Computed values

Task: estimate the GGA-PBEsol result for a (10-10) slab of hexagonal intermetallic CoPt2 (space group P-62m, hexagonal) (film 12.6 angstroms in thickness).
Answer: net magnetic moment 0.9 μB/atom

Task: estimate the HSE result for a neutral Cd vacancy (site 4 of 6) in Cd6ZnS4Se3 (space group R3m) (42-atom cell, from the pure elements) (remark: doubtful: it includes the strain energy of another functional's geometry).
Answer: formation energy 5.1 eV

Task: estimate the GGA-PBEsol result for a (100) slab of orthorhombic NaSr3Sb2H (space group Immm, orthorhombic) (film 11.8 angstroms in thickness).
Answer: surface energy 0.9 J/m2

Task: estimate the HSE result for cubic calcium iridium phosphide CaIrP (space group P213, cubic).
Answer: calculated band gap 0.0 eV